Simulation summary

the gas-phase dissociation SbMe2(NCO) → SbMe2 + NCO; B2GP-PLYP-D3(BJ)//ωB97X-D3(BJ) (remark: not checked against measurements); energy required to break the bond at T = 0 K 3.64 eV
the gas-phase dissociation Ni(C2H4)(CO)2 → Ni(C2H4)(CO) + CO; r2SCAN-D4//ωB97X-D3(BJ) (remark: not checked against measurements); energy required to break the bond at T = 0 K 1.93 eV